First-principles data

Dy2CuGa (P4/mmm)
functional: DFT (PBEsol)
remark: not the ground state
volume per atom: 21.0 Å3/atom

Co2AlGe2 (P-3m1), neutral aluminum vacancy, 30-atom cell, from the pure elements
functional: SevenNet-l3i5 (machine-learned potential)
defect formation energy: 1.60 eV